Computed values

DFT (LDA) predicts that Ir₂ZnGa [P4/mmm] (remark: doubtful: it includes the strain energy of another functional's geometry) has a formation enthalpy of -0.32 eV per atom.